Simulation summary

[optB88-vdW] BiZr₂Y₂Sb in Cmcm (remark: doubtful: it includes the strain energy of another functional's geometry): ΔHf = -0.71 eV atom⁻¹
[LDA] Rb2PbCl4 in C2/m (remark: doubtful: it includes the strain energy of another functional's geometry): ΔHf = -1.77 eV atom⁻¹
[PBEsol] IrPt4Ni3 in I4/mmm: ΔHf = -0.03 eV atom⁻¹
[mBEEF] Sr2MgHgAs4 in I-4m2 (remark: doubtful: it includes the strain energy of another functional's geometry): ΔHf = -0.76 eV atom⁻¹
[r2SCAN] AgRu₈ in I4/mmm (remark: doubtful: it includes the strain energy of another functional's geometry): ΔHf = 0.24 eV atom⁻¹
[PBEsol] Hg3AsCl2Br in Pm: ΔHf = -0.41 eV atom⁻¹
[PET-OMAD-S (machine-learned potential)] Pb3HgSe4 in P1: ΔHf = -0.42 eV atom⁻¹
[HSE06] TaMgO₃ in Cmcm (remark: doubtful: it includes the strain energy of another functional's geometry): ΔHf = -2.63 eV atom⁻¹
[vdW-DF-cx] In₉Ir₂La in P6/mmm (remark: doubtful: it includes the strain energy of another functional's geometry): ΔHf = -0.13 eV atom⁻¹
[r2SCAN] Ti6MoWFe4 in I4/mmm: ΔHf = -0.11 eV atom⁻¹
[PBEsol] Pd2Ni12CuAg in Cmmm: ΔHf = 0.08 eV atom⁻¹
[rSCAN] Al₃PtTiTa in P-3m1, P-3m1 order with 62% unlike pairs (remark: doubtful: it includes the strain energy of another functional's geometry): ΔHf = -0.71 eV atom⁻¹
[MACE-MPA-0 (machine-learned potential)] ordered Sr₀.₇₅Ca₀.₂₅O in Cmmm: ΔHf = -2.89 eV atom⁻¹
[r2SCAN] NbMoAs₃ in C2/m: ΔHf = -0.40 eV atom⁻¹
[PET-OMat-S (machine-learned potential)] MnRb₃H₆ in Fm-3m: ΔHf = -0.14 eV atom⁻¹
[TM] Y₃Ca₃As₂PS₃ in Cm (remark: doubtful: it includes the strain energy of another functional's geometry): ΔHf = -1.88 eV atom⁻¹